Calculated properties

When TiCl4 adsorbed on bare C54-TiSi2(001) (coverage 0.64 per nm², reacted: split into TiCl3 (on Si and Ti) and Cl (on Ti), 1 Ti-Cl bond opened) is calculated with r2SCAN+rVV10 (remark: the thin slab distorts; the surface is metastable, as it has a lower form), the shortest bond from adsorbate Ti to surface Ti is 3.05 Å, the shortest bond from adsorbate Cl to surface Ti is 2.27 Å and the shortest bond from adsorbate Ti to surface Si is 2.38 Å.
When Ti(CH3C(CH2)CH3)(N(CH3)2)2Cl adsorbed on Al-terminated Al3Ti(110) is calculated with rev-vdW-DF2, the shortest bond from adsorbate Ti to surface Ti is 2.79 Å, the shortest bond from adsorbate Ti to surface Al is 2.79 Å, the shortest bond from adsorbate C to surface Al is 2.09 Å, the shortest bond from adsorbate N to surface Al is 1.96 Å, the shortest bond from adsorbate Cl to surface Al is 2.44 Å and the Ti-C bond length within the adsorbate is 2.23 Å.